* 4H-silicon carbide, (V_Si–Ga_Si) defect complex, h-site Si next to h-site Si, N↑ − N↓ equivalent to 1 μB with defect charge 0 and 2 μB with defect charge -1, not the ground-state form but a metastable one at charge -1: r2SCAN (remark: the same atoms are lower as another defect; may be a broken-symmetry spin state; the spin is unsure; the pair isn't bound at some charges; such barriers missed their lab check, and real ones can be far lower) classical hole-capture energy barrier from the crossing of the configuration-coordinate curves, initial charge -1 0.09 eV, nonradiative hole capture barrier in the Marcus approximation, charge state -1 before capture 0.06 eV